DFT results

We ran PET-OMAD-S+D3(BJ) (machine-learned potential) on AgAl₄InSe₈ (space group P-42m, #111) and found that its ΔH_f is -0.62 eV/atom.
When Li₃Ag₈ (space group C2/m, #12) is calculated with PBEsol, the ΔH_f is -0.14 eV/atom.
We ran LDA on MgIrRhAl (space group F-43m) (remark: doubtful: it includes the strain energy of another functional's geometry) and found that its ΔH_f is -0.75 eV/atom.
We ran PBEsol on AuCu₂ (space group I4₁/amd, #141) and found that its ΔH_f is -0.04 eV/atom.
When ordered Mg₀.₅Cd₀.₅S (space group Pna2₁, #33) is calculated with LDA (remark: doubtful: it includes the strain energy of another functional's geometry), the ΔH_f is -1.09 eV/atom.
When Hf₂Ti₄BiSb (space group P-1, #2) is calculated with PBEsol, the ΔH_f is -0.31 eV/atom.
We ran PET-OMAD-S (machine-learned potential) on ordered Sn₀.₆Si₀.₄ (space group Imma, #74) and found that its ΔH_f is 0.13 eV/atom.
We ran PET-MAD-S 1.6 (machine-learned potential) on CdHg3Sn2Si2P8 (space group C2) and found that its ΔH_f is -0.07 eV/atom.